{"compound": "cubic SnK2Br6", "space_group": "Fm-3m", "method": "r2SCAN", "remark": "doubtful: it includes the strain energy of another functional's geometry", "ΔE (vs. P4/mnc phase) [meV per atom]": 9.18}